Simulation summary

r2SCAN run on rhombohedral Ba6Nb4O18Sn (R-3m) finished: electron density-of-states effective mass = 5.5 m0, effective density of states in the conduction band at 300 K = 3.2e+20 cm⁻³, energy separation between the two lowest conduction bands = 0.00 eV, hole effective mass mp* = 4.8 m0, density-of-states mass md* for holes = 8.0 m0, effective density of states at the valence band edge at 300 K = 5.6e+20 cm⁻³
r²SCAN+rVV10 run on CsMnBi (P4/nmm) finished: electron density-of-states effective mass = 0.53 m0, effective density of states in the conduction band at 300 K = 9.8e+18 cm⁻³, CB1–CB2 separation within the CBM spin channel = 0.00 eV, hole effective mass mp* = 0.74 m0, density-of-states mass md* for holes = 2.2 m0, effective density of states at the valence band edge at 300 K = 7.9e+19 cm⁻³
r2SCAN run on tetragonal europium orthovanadate (I41/amd) finished: electron density-of-states effective mass = 11 m0, effective density of states in the conduction band at 300 K = 9.5e+20 cm⁻³, CB1–CB2 separation within the CBM spin channel = 0.00 eV, absolute energy difference between the majority- and minority-spin conduction band edges = 2.66 eV, hole effective mass mp* = 6.5 m0, density-of-states mass md* for holes = 6.2 m0
r2SCAN run on orthorhombic F5TlZn2 (Cmcm) finished: electron density-of-states effective mass = 1.3 m0, effective density of states in the conduction band at 300 K = 3.5e+19 cm⁻³, energy separation between the two lowest conduction bands = 0.59 eV, hole effective mass mp* = 3.0 m0, density-of-states mass md* for holes = 6.3 m0, effective density of states at the valence band edge at 300 K = 4e+20 cm⁻³
r²SCAN+U run on monoclinic CoPO4·H2O (C2/c) finished: electron density-of-states effective mass = 13 m0, effective density of states in the conduction band at 300 K = 1.1e+21 cm⁻³, CB1–CB2 separation within the CBM spin channel = 0.05 eV, hole effective mass mp* = 2.8 m0, density-of-states mass md* for holes = 6.8 m0, effective density of states at the valence band edge at 300 K = 4.5e+20 cm⁻³
r2SCAN run on SrMg2P2 (P-3m1) finished: electron density-of-states effective mass = 1.4 m0, effective density of states in the conduction band at 300 K = 4.1e+19 cm⁻³, energy separation between the two lowest conduction bands = 1.52 eV, hole effective mass mp* = 0.71 m0, density-of-states mass md* for holes = 1.8 m0, effective density of states at the valence band edge at 300 K = 5.9e+19 cm⁻³
r²SCAN+rVV10 run on monoclinic K3PaPb2S6 (C2/m) finished: electron density-of-states effective mass = 19 m0, effective density of states in the conduction band at 300 K = 2.1e+21 cm⁻³, energy separation between the two lowest conduction bands = 0.12 eV, hole effective mass mp* = 1.0 m0, density-of-states mass md* for holes = 2.8 m0, effective density of states at the valence band edge at 300 K = 1.2e+20 cm⁻³
r2SCAN run on Rb3TaBr2F6 (C2/m) finished: electron density-of-states effective mass = 23 m0, effective density of states in the conduction band at 300 K = 2.7e+21 cm⁻³, energy separation between the two lowest conduction bands = 0.07 eV, hole effective mass mp* = 5.0 m0, density-of-states mass md* for holes = 5.2 m0, effective density of states at the valence band edge at 300 K = 3e+20 cm⁻³